Computed values

Formula & Case & Functional & Remark & Result \\
\hline
trisilylamine adsorbed on chlorinated rutile TiO2(110), with 2.6 terminal Cl and 2.6 bridging Cl per nm² & coverage 0.87 per nm², intact & r2SCAN+rVV10 & at best metastable, as a reacted form is lower in r2SCAN+rVV10 & net Bader charge on the adsorbate 0.09 e; vacuum level shift on adsorption -0.43 eV \\
CH3CH2I adsorbed on Ru(0001) already carrying 2.9 PF3 adsorbates per square nanometre & 1.02 nm² cell & rev-vdW-DF2 & - & net Bader charge on the adsorbate 0.25 e; work function change on adsorption -0.86 eV; highest harmonic wavenumber of the adsorbate 3046 cm-1 \\